Within transition-state theory on optB88-vdW//r2SCAN+rVV10, the reaction Ru(tmm)(CO)3 → Ru(tmm)(CO)2* + CO (Ru(tmm)(CO)3 = tricarbonyl(trimethylenemethane)ruthenium) at a full inhibitor layer of butyl(dimethylamino)dimethylsilane (bound by SiMe2(nBu)(NMe2) + H* → SiC6H15* + C2H7N; 2.1 per nm²), less one molecule per cell, on a-SiO2 slab with 4.1 surface OH per nm² (surface cell area 1.45 nm², p = 10 Pa) (remark: not checked against measurements; one patch of a glass that a learned potential made; the slab has a lower form; with estimated vibrations) is found to have a log10 of the rate constant of the reaction from the adsorbed state in s⁻¹ (250 °C) of -4.0.

Within transition-state theory on optB88-vdW//r2SCAN+rVV10, the reaction N-[C4H8O]* + HfCp2Me2 → N-Hf(C5H5)2Me* + [C4H8O]Me* (HfCp2Me2 = bis(cyclopentadienyl)dimethylhafnium) at a full inhibitor layer of butanal (bound by butanal → C4H8O*; 0.9 per nm²) on a-Si3N4 with an areal density of 4.3 per nm² for NH2 and 4.3 per nm² for NH (surface cell area 1.16 nm², p = 10 Pa) (remark: not checked against measurements; a structure isn't fully relaxed; from a constrained structure, not a true saddle; its edge-sharing tetrahedra may be unusually reactive; one patch of a glass that a learned potential made; the slab has a lower form; with estimated vibrations) is found to have a log10 of the rate constant of the reaction from the adsorbed state in s⁻¹ (250 °C) of -32.0.

The reaction AlMe3 → AlMe2* + Me* (AlMe3 = trimethylaluminium) on a-HfO2 slab with 6.7 surface OH per nm² (surface cell area 1.19 nm², p = 10 Pa) was studied in transition-state theory on rev-vdW-DF2//r2SCAN+rVV10 (remark: this method missed its lab check on sticking probabilities; one patch of a glass that a learned potential made; with estimated vibrations), where its log10 of the rate constant of the reaction from the adsorbed state in s⁻¹ (250 °C) equals 7.2.

Within transition-state theory on optB88-vdW//r2SCAN+rVV10, the reaction [C4H9S]* + HfCp(NMe2)3 → NMe2* + [C4H9S]Hf(C5H5)(NMe2)2 (HfCp(NMe2)3 = (cyclopentadienyl)tris(dimethylamido)hafnium) at a full inhibitor layer of butanethiol (bound by BuSH → C4H9S* + ½ H2; 5.7 per nm²) on clean (0001) facet of Ru (surface cell area 1.57 nm², p = 10 Pa) (remark: not checked against measurements; a structure isn't fully relaxed; a surface atom is drawn up, over an unknown barrier; an inhibitor lifts off the surface, over an unknown barrier; from a constrained structure, not a true saddle; with estimated vibrations) is found to have a log10 of the rate constant of the reaction from the adsorbed state in s⁻¹ (250 °C) of -49.2.